Calculated properties

Compound & Symmetry & Functional & Density [g/cm^3] \\
\hline
rhombohedral iron(II) sulfite & R-3, rhombohedral & r2SCAN+U & 3.67 \\